- gaseous Ga(acac)3, name: tris(acetylacetonato)gallium: G0W0@ωB97X-D3(BJ)//ωB97X-D3(BJ) (remark: not checked against measurements) ionisation energy of occupied level 20, counted from the highest, degenerate levels grouped 16.7 eV, ionisation energy of occupied level 21, counted from the highest, degenerate levels grouped 17.2 eV, ionisation energy of occupied level 22, counted from the highest, degenerate levels grouped 18.9 eV, ionisation energy of occupied level 23, counted from the highest, degenerate levels grouped 19.0 eV, ionisation energy of occupied level 24, counted from the highest, degenerate levels grouped 22.4 eV, ionisation energy of occupied level 25, counted from the highest, degenerate levels grouped 23.6 eV
- the reaction Si2H6* + Br* → SiH3SiH2* + HBr* on Si-terminated NbSi2(10-12) precovered with 6.5 Br per nm², 1.53 nm² cell: r2SCAN+rVV10//rev-vdW-DF2 (remark: the same calculation in rev-vdW-DF2 missed its lab check on clean surfaces' barriers; the surface itself rearranges; an adsorbed state may be short-lived; the barrier may be too high, as the path starts above the reactants' lowest state; the layer rearranges into a higher form than its reference, and a lower one may exist) activation barrier from reactants adsorbed at infinite separation 2.29 eV
- PtAl2 in Fm-3m, fluorite-type structure, under a constant hydrostatic pressure of 4 GPa, in tension along [100], other stresses relaxed, stress and strain counted from the hydrostatic state: r2SCAN (remark: past the first instability in r2SCAN) lowest vibrational frequency of a small supercell strained 10% in tension (rigid translations removed, imaginary shown as negative) 0.68 THz, lowest vibrational frequency of a small supercell strained 12.5% in tension (rigid translations removed, imaginary shown as negative) -1.19 THz, lowest vibrational frequency of a small supercell strained 20% in tension (rigid translations removed, imaginary shown as negative) -2.30 THz, lowest vibrational frequency of a small supercell strained 32.5% in tension (rigid translations removed, imaginary shown as negative) -2.48 THz, lowest vibrational frequency of a small supercell strained 50% in tension (rigid translations removed, imaginary shown as negative) -5.96 THz
- reaction Ni(iPr-amd)2* → Ni(CH3CH(CH3)NC(CH3)NC(CH3)CH3)(iPr-amd)* + H* on Al/Ni-terminated NiAl(110) precovered with 0.6 iPr-amd per nm², 1.64 nm² cell, iPr-amd: N,N'-diisopropylacetamidinate: harmonic transition-state theory on RPBE//rev-vdW-DF2 (remark: any barrier to entering the layer is left out; may be too fast, as any rise to the separated fragments isn't counted) log10 of the reactive sticking coefficient at 300 °C, neglecting site blocking by the layer -39.2
- corundum (aluminium oxide), C(Al)-V(Al) complex, in its lowest form at each charge: HSE06 (remark: the supercell may bias an open shell's anisotropy; not checked against measurements) formation enthalpy change ΔH_f of the defect (q = -1, E_F = E_VBM) at -1.5% hydrostatic volumetric strain 123 meV, formation enthalpy change ΔH_f of the defect (q = -1, E_F = E_VBM) at +1.5% hydrostatic volumetric strain -150 meV, formation enthalpy change of the defect in charge state -1 with -2% equibiaxial strain in the (001) plane, Fermi energy at the valence-band edge -227 meV, formation enthalpy change of the defect in charge state -1 with +2% equibiaxial strain in the (001) plane, Fermi energy at the valence-band edge -206 meV, change in defect formation energy at -1% strain under uniaxial stress along [100] for charge state -1, most favorable orientation, Fermi level at the VBM -60 meV, change in defect formation energy at +1% strain under uniaxial stress along [100] for charge state -1, most favorable orientation, Fermi level at the VBM -53 meV
- free-standing α-PbO2-type (Pbcn) SnO2(110) slab with 4 cation layers, indexed on a 4.7 × 5.7 × 5.2 Å cell, with 2 HF taken up on each face per 39 Å² cell: r2SCAN+rVV10 (remark: not checked against measurements) longitudinal surface stress along the 5.23 Å edge of the surface cell (negative if compressive) -0.74 N/m, surface stress perpendicular to the 5.23 Å cell edge (tensile positive) 0.32 N/m, shear surface stress along the 5.23 Å cell edge (absolute value) 0.00 N/m
- β-phase Si3N4(0001) with surface group densities of 6.0 nm⁻² (NH2) and 6.0 nm⁻² (NH), reaction N-WCl4* + N2H4 → N-WCl3(NHNH2)* + HCl (co-reactant's ligand exchange; following N-H* + WCl5 → N-WCl4* + HCl; the grafted W is bonded to one N of the surface; one surface proton has also moved), 1.50 nm² cell: HSE06-D3(BJ)//r2SCAN+rVV10 (remark: r2SCAN+rVV10 missed its lab check on barriers; a lower path may exist) E_a from the adsorbed state 1.22 eV, transition state energy with respect to the isolated reactants 0.22 eV, reverse activation barrier with an intermediate as starting state 1.00 eV, ΔE‡_overall, largest rise from any state to a subsequent one, desorption step included 1.66 eV
- amorphous multicomponent oxide with In, Ga and Zn cations in a mole ratio of 2:1:2, O atom (neighbours Zn at 1.88 Å (which has 4 O), Zn at 1.93 Å (3 O), In at 2.03 Å (5 O); 2.92 Å from the defect) at an O vacancy holding one H (charge -1; as H on metal; the missing O was bonded to 2 In and 2 Zn; nearest metals In at 2.0 Å, Zn at 2.0 Å, In at 2.1 Å, Zn at 2.3 Å and Ga at 3.4 Å): r2SCAN ΔSCF (remark: not checked against measurements; a learned potential made the glass; it may ionize in a larger cell; metals trap two of the electrons, and in HSE06 such forms are almost never as stable as charge +1; without the cell's charged background, about 0.2 eV higher per unit of positive charge) XPS chemical shift ΔE_b of the O 1s level relative to its mean in the defect-free film -0.74 eV
- the aqueous cleavage of the Si-N bond of Si(NH2)F2-N(SiH3)2 (a cluster model of silicon nitride) by F⁻ with NH4⁺, 3 further explicit waters, etchant at 1 mol/L, its parts already together, associative path: r2SCAN-D4/SMD//B3LYP-D4 (remark: this method missed its lab check) Gibbs free energy change at 25 °C from the separated reactants to transition state 4 (H-transfer step) -35.2 kJ mol⁻¹, ΔG_IM4 relative to the sum of the isolated reactants (adduct, T = 25 °C) -29.0 kJ mol⁻¹, Gibbs free energy of the fifth transition state (Si–N bond cleavage) relative to the separated reactants at 25 °C -18.7 kJ mol⁻¹, free energy of the product complex with respect to the isolated reactants at 25 °C -77.6 kJ mol⁻¹
- amorphous multicomponent oxide with In, Ga and Zn cations in a mole ratio of 2:1:1, O atom (bonded to 3 In and 1 Ga; 3.28 Å from the defect) at interstitial H (charge -1; as H on metal; nearest metals In at 1.8 Å, In at 2.1 Å, In at 2.8 Å, Ga at 3.1 Å and In at 3.2 Å): HSE06 on r2SCAN geometries (remark: such values missed their lab check; a learned potential made the glass; usually not the lowest form at this charge) NQCC C_Q for ¹⁷O 2.65 MHz
- diffusion of the interstitial N along the coincidence interface of tetragonal WSi2(110) with Si-terminated 3C-SiC(111), matched at 4:9 surface cells, rotated by 0.2°, SiC strained by -1.7% and -2.5%: r2SCAN (remark: this method missed its lab check; an idealized interface) migration energy along [-111] 1.97 eV, in-plane diffusion barrier ⊥ [-111] 1.97 eV, minimum migration barrier over directions, relative to the bulk value 1.08 eV, migration barrier in the easiest direction minus the bulk's, plus the segregation energy -3.08 eV
- α-cristobalite SiO2(101) slab with 4.9 single Si–OH groups per square nanometer of surface, reaction O-SiH2(NHtBu)* + NH2 → O-SiH(NHtBu)* + NH3 (hydrogen abstraction by a radical; following O-H* + SiH2(NHtBu)2 → O-SiH2(NHtBu)* + tBuNH2; the grafted Si is bonded to one O of the surface), 1.63 nm² cell: HSE06-D3(BJ)//r2SCAN+rVV10 with a CCSD(T) cluster correction (remark: not checked against measurements; depends by tenths of an eV on whether the radical is hydrogen-bonded; depends on whether the radical takes a hydrogen bond) activation energy E_a measured from the adsorbed state 0.63 eV, E_TS relative to the separated reactants 0.15 eV, reverse barrier height measured from the adsorbed product state 1.45 eV, effective activation barrier E_eff (maximum height of any state above any preceding state, desorption included) 0.63 eV
- TiN(111) where the next N layer is entirely O, one in three of which bears H, reaction O-H* + InMe3 → O-InMe2* + CH4 (first ligand exchange), 0.93 nm² cell: RPBE//r2SCAN+rVV10 (remark: r2SCAN+rVV10 missed its lab check on barriers) E_a from the adsorbed state 0.36 eV, transition state energy with respect to the isolated reactants 0.37 eV, reverse reaction barrier relative to the adsorbed product state 1.35 eV
- pristine Cu(111), Zn atom (bonded to 3 Cu of the surface) of the adsorbed product of the step ZnEt* → Zn* + Et* (earlier: ZnEt2 dissociates at its bond to Et), coverage 1.14 per nm²: r2SCAN ΔSCF on r2SCAN+rVV10 geometries (remark: its lab check passed, but had no case like this; its calibration, in a metal, may not carry over; the product may have lower forms) Zn 2p3/2 core-level binding energy relative to E_F (calibrated against one experimental peak) 1021.47 eV
- cubic diamond (carbon), Be(C)-Mg(C) complex, charge -1, spin 1/2, about Cs symmetry, nucleus: C with 3 C at 1.49 to 1.51 Å and 1 Mg at 1.94 Å, 2.83 Å from the atom with the most spin, mean of 2 alike: r2SCAN on HSE06 geometries (remark: in a test radical the isotropic part was over 25% off the all-electron value) ¹³C isotropic hyperfine parameter a_iso 31.3 MHz, dipolar ¹³C hyperfine coupling constant T (A∥ = a_iso + 2T) 12.8 MHz
- reaction Co(tmeda)(C2H4)* → Co(C2H4)* + tmeda* on Co(0001), tmeda: tetramethylethylenediamine: harmonic transition-state theory on r2SCAN+rVV10//rev-vdW-DF2 (remark: the same calculation in rev-vdW-DF2 missed its lab check on barriers; its magnetic state may differ from rev-vdW-DF2's; the barrier may be too low, as DFT didn't follow the whole path) log₁₀ of the forward rate constant k_f (s⁻¹) at 200 °C 1.2, log₁₀ of the forward rate constant k_f (s⁻¹) at 300 °C 3.3, log₁₀ of the forward rate constant k_f (s⁻¹) at 400 °C 4.7, common logarithm of the rate constant of the back reaction in s⁻¹ per site, at 300 °C and unit coverages 4.1
- InAs in F-43m, Fe on In's site at the intrinsic stacking fault on (111), charge 0, relative to its site in the bulk: PBEsol on rescaled r2SCAN geometries (VASP) (remark: not checked against measurements) site energy ΔE in a hexagonal (h) stacking environment, 0.4 Å from the centre of the planar defect towards the cation-terminated face -0.012 eV, segregation energy E_seg (negative if favourable) in locally hexagonal stacking, 3.1 Å from the fault centre on the anion-face side -0.016 eV
- tetragonal germanium oxide, As(Ge)-N(O) complex, in its lowest form at each charge: DD-r2SCAN (remark: not checked against measurements) defect relaxation volume for q = 0 0.6 Å^3, slope of the defect formation energy versus biaxial strain in the (001) plane (tensile positive) for charge state 0 -21 meV/%, slope of defect formation energy vs. axial tensile strain, uniaxial stress in the [100] direction, q = 0 -6 meV/%
- the first intermediate in the aqueous cleavage of the Si-O bond of SiF3-OTi(OH)3 (a cluster model of a silicate of Ti) by H3PO4, 3 further explicit waters, etchant at 1 mol/L, associative path; at this point: adduct: ωB97M-V/SMD//B3LYP-D4 Wiberg bond index (WBI) for the Si-O bond to the departing group 0.69, intrinsic atomic orbital partial charge on the central silicon atom 2.02 e, IAO charge on the leaving O -0.81 e
- pristine Ni(111), ordered monolayer of the amine C4H11N (R-NH2 → RNH2*, R = butyl), 4.81 molecules per nm², 1 per cell: rev-vdW-DF2 (remark: this kind of calculation missed its lab check; such tilts were far too large) chain tilt angle from the surface normal 25 deg
- an adlayer of Al(CH3) on Rh(100), 1.16 nm² cell: optB88-vdW//rev-vdW-DF2 (remark: not checked against measurements; at best metastable in rev-vdW-DF2; a forced packing, past saturation) mean formation energy per adsorbate at 11.2 per nm², against Al(s), CH4(g) and H2(g) -1.23 eV, mean formation energy per adsorbate at 12.0 per nm², against Al(s), CH4(g) and H2(g) -0.88 eV
- glassy In2O3, O atom (bonded to 4 In at 2.09 to 2.42 Å), defect-free, quenched sample 7: r2SCAN with semicore states (remark: such values missed their lab check; a learned potential made the glass) NQCC C_Q for ¹⁷O -2.41 MHz
- glassy Ga2O3, O atom (bonded to 3 Ga; 2.89 Å from the defect) (the lower in coupling of 2 such) at an O vacancy holding one H (charge +1; as H on metal; the missing O was bonded to 3 Ga; nearest metals Ga at 1.7 Å, Ga at 1.9 Å, Ga at 2.8 Å, Ga at 2.9 Å and Ga at 3.2 Å): r2SCAN (remark: such values missed their lab check; a learned potential made the glass) NQCC C_Q for ¹⁷O 4.97 MHz, quadrupole asymmetry parameter η 0.37
- 4H-carborundum, Mg(Si)-C(i) complex, 4H polytype, charge -1, spin 1/2, on the quasi-cubic site of Si, about Cs symmetry, nucleus: Mg with 5 C at 2.05 to 2.22 Å, part of the defect, 2.22 Å from the atom with the most spin: PBEsol on HSE06 geometries (remark: the isotropic part lacks core polarization) ²⁵Mg isotropic hyperfine coupling constant 0.67 MHz, b(²⁵Mg) = (A∥ − a)/2 0.11 MHz
- amorphous GaZnO_x (Ga/Zn = 1/2), metal atom (of those within 4 Å) whose 1s level changes most at interstitial H (charge +1): r2SCAN ΔSCF (remark: not checked against measurements; a learned potential made the glass; most sites include a lasting rearrangement of the glass) Ga 2p binding energy shift scatter (1σ, 10 sites where the selected atom is Ga) 0.25 eV
- pristine m-HfO2(-111), ordered monolayer of the phosphonic acid C6H2F5O3P (R-PO(OH)2 → RPO3H* + H*, R = pentafluorophenyl, H* on a surface anion), 2.29 molecules per nm², 1 per cell: rev-vdW-DF2 (remark: this kind of calculation missed its lab check; such changes were mostly too negative; protons moved, so the layer isn't quite the equation's product) work function change upon coating (vacuum level shift, no band bending) -0.08 eV
- aqueous oxidation of the Ge-Si bond of GeH2-Si on an edge of a ten-atom cage cut from silicon and capped with H, as on a (100) face, with Si elsewhere (a cluster model of SiGe) by H2O2, 3 further explicit waters, etchant at 1 mol/L, an alternative to the lowest path found, one-step oxidation: ωB97M-V/SMD//B3LYP-D4 (remark: this method missed its lab check; ωB97M-V's barriers for Ge and SiGe are far above those from measured etch rates) activation free energy at 25 °C (largest rise from the reactants or any earlier minimum) 148.9 kJ mol⁻¹
- Ag at the Ru(0001)/Ta-terminated WC-type TaN(0001) coincidence interface, one solute atom per 1.01 nm², matched at 16:13 surface cells, rotated by 13.9°, TaN strained by 2.2% and 2.2%: r2SCAN (remark: not checked against measurements; an idealized interface, with no sites tried inside the TaN) E_seg,min (from a bulk Ru substitutional site, negative if bound) -0.67 eV
- Cl-terminated Si0.5Ge0.5(100)-(2×1) (one Cl per dimer atom), surface Ge atom (bonded to 2 Si and Ge, and to I of the adsorbate; 2.1 Å below the adsorbate-free surface's top heavy atom) beside reacted SiH2I2 (split into ClH2ISi (with Cl from the slab, with no bond to the surface) and I (on Ge)), coverage 0.82 per nm²: r2SCAN ΔSCF on r2SCAN+rVV10 geometries (remark: its lab check passed, but had no case like this; one random arrangement of the alloy; a 3p hole stands in for the 3d one; other products may be lower) E_B(Ge 3d5/2) (adsorbate-free surface E_vac = 0, calibrated to one experimental line) 35.35 eV, Ge 3d5/2 binding energy shift relative to the substrate peak 0.36 eV, Ge 3d5/2 BE shift from the substrate line (initial-state part only) 0.24 eV, final-state contribution to the Ge 3d5/2 core-level shift relative to the substrate peak 0.12 eV
- AlN(10-10), with one OH on each top Al and one H on each top N, band of the O-H stretch of hydrogen-bonded OH bonded to Al and Hf (one mode per cell) at the reacting site after the step O-H* + HfCl4 → O-HfCl3* + HCl, 0.9 nm² cell: r2SCAN+rVV10 (remark: the product may have lower forms) mean bond length ⟨r⟩ of the stretching bonds 0.980 Å, Cartesian harmonic force constant k coupling the two atoms along their bond 41.4 eV/Å², H···O H-bond distance 1.98 Å
- elementary step RhCl(CO)2* → RhCl(CO)* + CO* over the Al/Rh termination of RhAl(110) after deposition of 15.8 Al atoms per nm², 1.01 nm² cell: rev-vdW-DF2 (remark: this method missed its lab check on clean surfaces' barriers; the surface itself rearranges; a bond is so stretched that an adsorbate may be little more than its pieces; an adsorbed state may be short-lived; it may split as it lands; the barrier may be far too high, as the path may not begin at the reactant's lowest pose; the saddle has no imaginary mode on a rigid slab) reaction barrier measured from the adsorbed reactant 0.19 eV
- dissociation of adsorbed (CH3)2NNH2 into adsorbed CH3N(CH2)NH2 and H on C6H6-precovered Mo(110) (1.7 C6H6 per nm²), 1.75 nm² cell: harmonic transition-state theory on optB88-vdW//rev-vdW-DF2 (remark: the same calculation in rev-vdW-DF2 missed its lab check on clean surfaces' barriers; may be too fast, as any rise to the separated fragments isn't counted) log₁₀ of the forward rate constant k_f (s⁻¹) at 200 °C 9.1, log₁₀ of the forward rate constant k_f (s⁻¹) at 300 °C 9.7, log₁₀ of the forward rate constant k_f (s⁻¹) at 400 °C 10.2